DFT results

1. B19 MoIr (space group Pmma), (101)-oriented single crystal, current direction [010], completely diffuse boundary scattering at the surfaces: r2SCAN + a Boltzmann size-effect model (remark: not checked against measurements; its bulk resistivity comes from a calculation that missed its lab check; the phonons aren't converged) 295 K resistivity of a 5 nm-thick film 17.1 uOhm cm, 295 K resistivity of a 10 nm-thick film 14.4 uOhm cm, 295 K resistivity of a 20 nm-thick film 12.8 uOhm cm